We ran DD-RSH-CAM+SOC on InSbF6 (space group C2/m) (+0.75% shear, axes [100] and [010]) (remark: doubtful: the cell may not be fully relaxed) and found that its computed direct band gap is 7.093 eV. When Li5TlO4 (space group P2/m) is calculated with GGA-PBEsol, the computed direct band gap is 2.097 eV. When ordered MgTe0.25Se0.75 (space group Pm-3m) ((111) biaxial strain, ε∥ = +2%, ε⊥ = 0) is calculated with HISS, the computed direct band gap is 2.244 eV, the E_strained − E_unstrained is 8.071 meV per atom and the mean in-plane stress (negative in compression) is 2.833 GPa. We ran RS-DDH on Ga6AlSb7 (space group R3m) and found that its computed direct band gap is 0.534 eV. When YGa3N4 (space group I-42m) is calculated with HSE, the computed direct band gap is 3.229 eV. We ran r²SCAN on LiNbO3-type LiTaO3 (+4.5% (0001) biaxial strain) and found that its computed direct band gap is 4.128 eV. When unstrained LiTaO3 (R3c) is measured, the smallest direct gap is 4.9 eV (298 K). When Y2AlInBr8 (space group P-1) is calculated with rVV10, the computed direct band gap is 1.525 eV. We ran PBE0-1/3 on Sr6Te2S3Se (space group C2) and found that its computed direct band gap is 4.407 eV.